{"compound": "Pt3ZrTeSe7", "space_group": "#156", "method": "HSE06+D3(BJ)", "remark": "doubtful: the average over energy may be far from the value at the Fermi level itself, and can even change the other way", "density of states within about 0.4 eV of the Fermi level [states/eV per atom]": 0.186}
{"compound": "Pb2FeNbO6", "space_group": "Amm2", "system": "neutral Pb vacancy, 30-atom cell", "method": "DFT (PBEsol)", "remark": "not the ground state", "density of states within about 0.4 eV of the Fermi level [states/eV per atom]": 0.201, "spin polarisation near the Fermi level [%]": -30.88, "largest spin moment on one atom [μB]": 3.227}
{"compound": "Mg2Ge", "space_group": "P-62m", "system": "(10-10) surface, 12.3 Å film", "method": "r2SCAN+SOC", "density of states within about 0.2 eV of the Fermi level [states/eV per atom]": 0.218}
{"compound": "YPSe4", "space_group": "#2", "system": "Cl at the Se position (site 1 of 4), 1 in 16", "method": "rVV10", "net spin moment of the cell [μB]": 1, "largest spin moment on one atom [μB]": 0.198}
{"compound": "Pd5SnSe", "space_group": "#123", "system": "neutral antisite Se on the Pd sublattice (12-fold site), 28-atom cell", "method": "DFT (r2SCAN)", "mean outward shift of the defect site's first shell of neighbours [Å]": 0.035, "largest shift of a host atom [Å]": 0.119}
{"compound": "Nb2W2Mo", "space_group": "#42", "method": "BEEF-vdW", "computed band gap [eV]": 0.00}
{"compound": "Nb6Mo5Ru", "space_group": "Immm", "system": "(001) surface, 20.3 Å film", "method": "WC", "remark": "doubtful: it includes the strain energy of another functional's geometry", "surface energy [J/m²]": 2.94}
{"compound": "V6Ga2C", "system": "(101) film, about 9 Å thick (on the ordered crystal's own axes), with Nb for the outermost V", "method": "hybrid DFT (HSE06)", "work function [eV]": 3.86}
{"compound": "PtPdTe3S", "system": "Ni at the Pt position in a sheet, 1 in 4", "method": "DFT (r2SCAN)", "remark": "doubtful", "work function [eV]": 4.50}
{"compound": "La3CoGa3Ge2", "space_group": "#189", "method": "DFT (PBEsol)", "remark": "without LO-TO splitting", "top optical phonon [cm⁻¹]": 188}
{"compound": "Mg4Pd3Au", "space_group": "#166", "system": "neutral vacancy on the Pd sublattice (site 2 of 2), 32-atom cell", "method": "DFT (r2SCAN)", "density of states within about 0.4 eV of the Fermi level [states/eV per atom]": 0.341}
{"compound": "C15 ScAl2", "method": "DFT (PBEsol)", "density of states within about 0.4 eV of the Fermi level [states/eV per atom]": 0.552}
{"compound": "Au4In", "space_group": "C2/m", "system": "neutral Au vacancy, 30-atom cell", "method": "HSE03", "density of states within about 0.4 eV of the Fermi level [states/eV per atom]": 0.262}
{"compound": "Mg2CdHgSe4", "space_group": "#8", "method": "hybrid DFT (HSE06)", "energy of formation [eV per atom]": -0.97}
{"compound": "HfMoSb4", "space_group": "#8", "system": "Sn at the Sb position (next to 3 Hf and 2 Mo), 1 in 32", "method": "DFT (PBEsol)", "substitution energy [eV]": 0.42}
{"compound": "Ni3Cu", "space_group": "#123", "system": "Ag at the Cu position, 1 in 8", "method": "DFT-LDA", "density of states within about 0.4 eV of the Fermi level [states/eV per atom]": 1.341, "spin polarisation near the Fermi level [%]": -51.05, "net spin moment of the cell [μB]": 12.47, "largest spin moment on one atom [μB]": 0.576}
{"compound": "AlB2-type TiB2", "space_group": "#191", "system": "Cr at the Ti position, 12.5% Cr", "method": "PBEsol+DMFT", "largest lasting moment of a d shell in the paramagnet [μB]": 0.531, "largest instantaneous moment of a d shell [μB]": 2.007}
{"compound": "PbSn3S4", "space_group": "#6", "system": "neutral vacancy on the Sn sublattice (site 1 of 3), 32-atom cell, from the pure elements", "method": "rVV10", "defect formation energy [eV]": 2.25}
{"compound": "hcp Ba", "system": "neutral Ne at an interstitial site, 36-atom cell, from the pure elements", "method": "r2SCAN+D3(BJ)", "remark": "doubtful: it includes the strain energy of another functional's geometry", "defect formation energy [eV]": 0.77}
{"compound": "W3SeS", "space_group": "#63", "method": "GFN1-xTB (tight binding)", "density of states within about 0.4 eV of the Fermi level [states/eV per atom]": 0.670}
{"compound": "Ba2Pb", "space_group": "Pnma", "system": "(001) surface, 15.9 Å film", "method": "rev-vdW-DF2", "remark": "doubtful: it includes the strain energy of another functional's geometry", "surface energy [J/m²]": 0.71}
{"compound": "chalcopyrite AgGaS2(110) surface", "system": "16.0 Å film", "method": "DFT-LDA", "remark": "doubtful: it includes the strain energy of another functional's geometry", "surface energy [J/m²]": 0.55}
{"compound": "TaNb3Sn2O12", "space_group": "#1", "method": "PBEsol0+SOC", "energy of mixing from Ta2SnO6 and Nb2SnO6 in the C2/c structure [meV/atom]": 0.017}
{"compound": "YSc5P6(010) surface", "space_group": "#12", "system": "16.9 Å film", "method": "DFT (PBEsol)", "computed band gap [eV]": 0.00}
{"compound": "Mg4AgCu", "space_group": "I422", "system": "(100) surface, 16.2 Å film", "method": "DFT (PBEsol)", "work function [eV]": 3.53}
{"compound": "In6PAs2Sb3", "space_group": "#156", "system": "Ge at the As position (site 2 of 2), 1 in 6", "method": "mBEEF", "remark": "doubtful: it includes the strain energy of another functional's geometry", "substitution energy [eV]": 1.22}
{"compound": "AlGaBi2S4", "space_group": "#12", "method": "OFR2", "density of states within about 0.4 eV of the Fermi level [states/eV per atom]": 0.113}
{"compound": "W2V2S5Te3", "space_group": "#6", "system": "neutral vacancy on the W sublattice (4-fold site), 24-atom cell, from the pure elements", "method": "DFT-LDA", "remark": "doubtful: it includes the strain energy of another functional's geometry", "defect formation energy [eV]": 3.60}
{"compound": "Sr2CuO2ClI", "space_group": "#107", "method": "DFT (PBEsol)", "density of states within about 0.2 eV of the Fermi level [states/eV per atom]": 0.129, "shear modulus (Hill average) [GPa]": 25.92, "Young's modulus (Hill average) [GPa]": 63.50, "elastic constant C11 [GPa]": 130.0, "elastic constant C12 [GPa]": 50.80, "elastic constant C13 [GPa]": 17.74}
{"compound": "SbSeCl", "system": "N at the Se position in a sheet, 1 in 10", "method": "DFT (PBEsol)", "lattice constant a [Å]": 3.909, "lattice constant b [Å]": 13.18, "height between the outermost atoms [Å]": 3.608, "mean distance from the doped site to its 3 nearest neighbours [Å]": 2.085, "change in area per atom [%]": -2.133}
{"compound": "ZrIrPdAl", "space_group": "F-43m", "system": "(110) surface, 9.0 Å film", "method": "r2SCAN+rVV10", "computed band gap [eV]": 0.00}
{"compound": "V2MnRu3", "space_group": "#123", "method": "MACE-MPA-0 (machine-learned potential)", "remark": "not the ground state", "elastic constant C44 [GPa]": 104.5, "Poisson's ratio (Hill average)": 0.333, "longitudinal speed of sound in a polycrystal [km/s]": 5.888, "transverse speed of sound in a polycrystal [km/s]": 2.943, "elastic Debye temperature [K]": 409.7}